Computed values

compound & space group & system & functional & work function Φ [eV] \\
\hline
Ag1 Bi2 F8(110) & C2/m & t$_{film}$ = 10.5 Å & HSE06 & 7.10 \\
Sr2In3Bi2 & C2/m & (110) surface, 9.5 Å film & HSE06 & 3.24 \\